First-principles data

## lanthanum nickel dicarbide, (010)-oriented film, ≈9-Å-thick layer, indices in the ordered crystal's lattice basis
GGA-PBE results
work function: 3.37 eV

## TaW2N3 (space group P-62m), (10-10) surface, 8.6 Å film
GGA-PBEsol results
work function: 4.64 eV

## BeVMn (space group Ama2), (010) surface, film 7.7 angstroms in thickness
GGA-PBEsol results
remark: doubtful
work function: 4.34 eV

## FeNiB2 (space group P21/m), (010) surface, film 6.0 angstroms in thickness
DFT-LDA results
work function: 5.47 eV